compound  symmetry  functional  result
In2NbTi3N2  P3m1  r²SCAN  Ti 3d PDOS per atom integrated over occupied states 2.7; centroid of the occupied Ti 3d PDOS (E_F = 0) -2.63 eV; Nb 4d PDOS per atom integrated over occupied states 4.0; centroid of the occupied Nb 4d PDOS (E_F = 0) -2.97 eV; In 5s PDOS per atom integrated over occupied states 1.1; centroid of the occupied In 5s PDOS (E_F = 0) -6.11 eV
In3PtCa  I4mm  r²SCAN  Pt 5d PDOS per atom integrated over occupied states 9.2; centroid of the occupied Pt 5d PDOS (E_F = 0) -3.11 eV; In 5s PDOS per atom integrated over occupied states 1.2; centroid of the occupied In 5s PDOS (E_F = 0) -5.62 eV; In 5p PDOS per atom integrated over occupied states 2.2; centroid of the occupied In 5p PDOS (E_F = 0) -3.05 eV
GaPtMg2Ba  P4/mmm  r²SCAN  Ga 4p PDOS per atom integrated over occupied states 2.9; centroid of the occupied Ga 4p PDOS (E_F = 0) -2.55 eV
Fe3Gd2Si5  P4/mnc  r²SCAN  Gd 5d PDOS per atom integrated over occupied states 2.5; centroid of the occupied Gd 5d PDOS (E_F = 0) -3.10 eV; Gd 4f PDOS per atom integrated over occupied states 7.1; centroid of the occupied Gd 4f PDOS (E_F = 0) -4.83 eV; Fe 3d PDOS per atom integrated over occupied states 7.1; centroid of the occupied Fe 3d PDOS (E_F = 0) -1.92 eV
In5Gd3O12  Ia-3d  r²SCAN  In 5p PDOS per atom integrated over occupied states 0.7; occupied In 5p band center relative to the valence band maximum -2.64 eV; O 2p PDOS per atom integrated over occupied states 4.9; occupied O 2p band center relative to the valence band maximum -1.78 eV
SnGeVO6  P42nm  r2SCAN+U  Sn 5s PDOS per atom integrated over occupied states 0.6; occupied Sn 5s band center relative to the valence band maximum -7.05 eV; Sn 5p PDOS per atom integrated over occupied states 0.8; occupied Sn 5p band center relative to the valence band maximum -4.65 eV; Ge 4s PDOS per atom integrated over occupied states 0.6; occupied Ge 4s band center relative to the valence band maximum -8.17 eV
In3Ir2TiZr2  Amm2  r²SCAN  In 5s PDOS per atom integrated over occupied states 1.1; centroid of the occupied In 5s PDOS (E_F = 0) -6.31 eV; In 5p PDOS per atom integrated over occupied states 2.3; centroid of the occupied In 5p PDOS (E_F = 0) -3.25 eV
Cu3RhSr2Ge4  P-4m2  r²SCAN  Ge 4p PDOS per atom integrated over occupied states 3.3; centroid of the occupied Ge 4p PDOS (E_F = 0) -3.00 eV
Ga4Sc2La3  C2/m  r²SCAN  La 5d PDOS per atom integrated over occupied states 2.1; centroid of the occupied La 5d PDOS (E_F = 0) -1.45 eV; La 4f PDOS per atom integrated over occupied states 0.1; centroid of the occupied La 4f PDOS (E_F = 0) -0.90 eV; Sc 3d PDOS per atom integrated over occupied states 1.7; centroid of the occupied Sc 3d PDOS (E_F = 0) -1.05 eV
SnFr2Po3  C2/m  r2SCAN+rVV10  Sn 5s PDOS per atom integrated over occupied states 1.4; occupied Sn 5s band center relative to the valence band maximum -7.26 eV; Sn 5p PDOS per atom integrated over occupied states 2.3; occupied Sn 5p band center relative to the valence band maximum -3.45 eV; Po 6p PDOS per atom integrated over occupied states 4.6; occupied Po 6p band center relative to the valence band maximum -1.33 eV
TlPmS2O8  C2/m  r²SCAN  S 3p PDOS per atom integrated over occupied states 1.2; occupied S 3p band center relative to the valence band maximum -5.94 eV; O 2p PDOS per atom integrated over occupied states 4.8; occupied O 2p band center relative to the valence band maximum -2.62 eV
rutile niobium dioxide  P42/mnm  r²SCAN  Nb 4d PDOS per atom integrated over occupied states 2.8; centroid of the occupied Nb 4d PDOS (E_F = 0) -5.14 eV; O 2p PDOS per atom integrated over occupied states 4.9; centroid of the occupied O 2p PDOS (E_F = 0) -5.70 eV
Zr3Mn2In3  P-62m  r²SCAN  Zr 4d PDOS per atom integrated over occupied states 3.2; centroid of the occupied Zr 4d PDOS (E_F = 0) -1.77 eV; Mn 3d PDOS per atom integrated over occupied states 5.6; centroid of the occupied Mn 3d PDOS (E_F = 0) -2.60 eV; In 5s PDOS per atom integrated over occupied states 1.1; centroid of the occupied In 5s PDOS (E_F = 0) -6.05 eV
IrNi2Co7  C2/m  r²SCAN  Co 3d PDOS per atom integrated over occupied states 7.7; centroid of the occupied Co 3d PDOS (E_F = 0) -2.94 eV; Ni 3d PDOS per atom integrated over occupied states 8.8; centroid of the occupied Ni 3d PDOS (E_F = 0) -2.41 eV; Ir 5d PDOS per atom integrated over occupied states 8.1; centroid of the occupied Ir 5d PDOS (E_F = 0) -3.77 eV
Zn8MgLa3  R3m  r²SCAN  La 5d PDOS per atom integrated over occupied states 3.1; centroid of the occupied La 5d PDOS (E_F = 0) -1.96 eV; La 4f PDOS per atom integrated over occupied states 0.2; centroid of the occupied La 4f PDOS (E_F = 0) -1.14 eV; Zn 3d PDOS per atom integrated over occupied states 10; centroid of the occupied Zn 3d PDOS (E_F = 0) -7.34 eV
HfZrTiNi3PdAs4  Pm  r²SCAN  As 4p PDOS per atom integrated over occupied states 3.8; centroid of the occupied As 4p PDOS (E_F = 0) -4.46 eV